Computed values

Task: estimate the r²SCAN+rVV10 result for rhombohedral MoS$_2$(0001)/AgI(111)B.
Answer: ideal work of separation (W$_{sep}$) 0.25 J/m2, shortest interfacial contact distance 2.59 angstrom and potential step due to the interface dipole -0.89 eV